{"compound": "FeB-type hafnium monosilicide", "space_group": "Pnma", "system": "hole carriers", "method": "r²SCAN+SOC", "remark": "The undoped crystal's own electrons and holes change the coefficient by 10 μV/K or more up to 10²¹ per cm³ at 300 K, up to 10²¹ at 600 K and up to 10²¹ at 900 K, and the second set's often at heavier doping and lower temperature too. Those values, of which some even have their sign reversed, hang on the overlap, and on giving electrons and holes the same relaxation time. HSE06 gives these bands no gap", "S at carrier concentration 1e+18 cm⁻³ and T = 900 K [μV K⁻¹]": -30, "S at carrier concentration 1e+19 cm⁻³ and T = 900 K [μV K⁻¹]": -29, "S at carrier concentration 1e+20 cm⁻³ and T = 900 K [μV K⁻¹]": -27, "S at carrier concentration 1e+21 cm⁻³ and T = 900 K [μV K⁻¹]": 0}
{"compound": "tetragonal LaScO2S", "space_group": "P4mm", "system": "conduction-band electrons", "method": "HSE06+SOC", "S at carrier concentration 1e+18 cm⁻³ and T = 900 K [μV K⁻¹]": -707, "S at carrier concentration 1e+19 cm⁻³ and T = 900 K [μV K⁻¹]": -510, "S at carrier concentration 1e+20 cm⁻³ and T = 900 K [μV K⁻¹]": -317, "S at carrier concentration 1e+21 cm⁻³ and T = 900 K [μV K⁻¹]": -162}
{"compound": "monoclinic ordered Sr0.25Ca0.75TiO3", "space_group": "Pm", "system": "hole carriers", "method": "r²SCAN+SOC", "S at carrier concentration 1e+18 cm⁻³ and T = 900 K [μV K⁻¹]": 880, "S at carrier concentration 1e+19 cm⁻³ and T = 900 K [μV K⁻¹]": 682, "S at carrier concentration 1e+20 cm⁻³ and T = 900 K [μV K⁻¹]": 483, "S at carrier concentration 1e+21 cm⁻³ and T = 900 K [μV K⁻¹]": 287}
{"compound": "defect chalcopyrite cadmium thiogallate", "space_group": "I-4", "system": "conduction-band electrons", "method": "HSE06+SOC", "S at carrier concentration 1e+18 cm⁻³ and T = 900 K [μV K⁻¹]": -455, "S at carrier concentration 1e+19 cm⁻³ and T = 900 K [μV K⁻¹]": -261, "S at carrier concentration 1e+20 cm⁻³ and T = 900 K [μV K⁻¹]": -102}
{"compound": "monoclinic Sr2CaIn2As4", "space_group": "C2/m", "system": "hole carriers", "method": "r²SCAN+SOC", "remark": "The undoped crystal's own electrons and holes change the coefficient by 10 μV/K or more up to 10¹⁸ per cm³ at 600 K and up to 10¹⁹ at 900 K, and the second set's often at heavier doping and lower temperature too. Those values, of which some even have their sign reversed, hang on the gap, and on giving electrons and holes the same relaxation time. r2SCAN usually makes a gap too narrow. HSE06 gives these bands a gap of 0.73 eV", "S at carrier concentration 1e+18 cm⁻³ and T = 900 K [μV K⁻¹]": -75, "S at carrier concentration 1e+19 cm⁻³ and T = 900 K [μV K⁻¹]": 208, "S at carrier concentration 1e+20 cm⁻³ and T = 900 K [μV K⁻¹]": 250, "S at carrier concentration 1e+21 cm⁻³ and T = 900 K [μV K⁻¹]": 100}
{"compound": "orthorhombic Rb3IO5", "space_group": "Cmcm", "system": "conduction-band electrons", "method": "HSE06+SOC", "S at carrier concentration 1e+18 cm⁻³ and T = 900 K [μV K⁻¹]": -562, "S at carrier concentration 1e+19 cm⁻³ and T = 900 K [μV K⁻¹]": -365, "S at carrier concentration 1e+20 cm⁻³ and T = 900 K [μV K⁻¹]": -180, "S at carrier concentration 1e+21 cm⁻³ and T = 900 K [μV K⁻¹]": -48}
{"compound": "Sc2S3", "space_group": "C2/c", "system": "electrons", "method": "HSE06+SOC", "S at carrier concentration 1e+18 cm⁻³ and T = 900 K [μV K⁻¹]": -657, "S at carrier concentration 1e+19 cm⁻³ and T = 900 K [μV K⁻¹]": -459, "S at carrier concentration 1e+20 cm⁻³ and T = 900 K [μV K⁻¹]": -271, "S at carrier concentration 1e+21 cm⁻³ and T = 900 K [μV K⁻¹]": -108}
{"compound": "orthorhombic lithium aluminum selenide", "space_group": "Pna2_1", "system": "conduction-band electrons", "method": "HSE06+SOC", "S at carrier concentration 1e+18 cm⁻³ and T = 900 K [μV K⁻¹]": -629, "S at carrier concentration 1e+19 cm⁻³ and T = 900 K [μV K⁻¹]": -435, "S at carrier concentration 1e+20 cm⁻³ and T = 900 K [μV K⁻¹]": -266, "S at carrier concentration 1e+21 cm⁻³ and T = 900 K [μV K⁻¹]": -121}
{"compound": "trigonal Sc2In4O9", "space_group": "P-3c1", "system": "conduction-band electrons", "method": "HSE06+SOC", "S at carrier concentration 1e+18 cm⁻³ and T = 900 K [μV K⁻¹]": -495, "S at carrier concentration 1e+19 cm⁻³ and T = 900 K [μV K⁻¹]": -300, "S at carrier concentration 1e+20 cm⁻³ and T = 900 K [μV K⁻¹]": -126}
{"compound": "monoclinic CdSbP", "space_group": "C2", "system": "hole carriers", "method": "HSE06+SOC", "S at carrier concentration 1e+18 cm⁻³ and T = 900 K [μV K⁻¹]": 347, "S at carrier concentration 1e+19 cm⁻³ and T = 900 K [μV K⁻¹]": 413, "S at carrier concentration 1e+20 cm⁻³ and T = 900 K [μV K⁻¹]": 231, "S at carrier concentration 1e+21 cm⁻³ and T = 900 K [μV K⁻¹]": 87}
{"compound": "monoclinic Ba2P7Cl", "space_group": "P2_1/m", "system": "conduction-band electrons", "method": "r²SCAN+SOC", "S at carrier concentration 1e+18 cm⁻³ and T = 900 K [μV K⁻¹]": -662, "S at carrier concentration 1e+19 cm⁻³ and T = 900 K [μV K⁻¹]": -464, "S at carrier concentration 1e+20 cm⁻³ and T = 900 K [μV K⁻¹]": -271, "S at carrier concentration 1e+21 cm⁻³ and T = 900 K [μV K⁻¹]": -109}
{"compound": "IOF3", "space_group": "P212121", "system": "electrons", "method": "r²SCAN+SOC", "S at carrier concentration 1e+18 cm⁻³ and T = 900 K [μV K⁻¹]": -628, "S at carrier concentration 1e+19 cm⁻³ and T = 900 K [μV K⁻¹]": -430, "S at carrier concentration 1e+20 cm⁻³ and T = 900 K [μV K⁻¹]": -239, "S at carrier concentration 1e+21 cm⁻³ and T = 900 K [μV K⁻¹]": -86}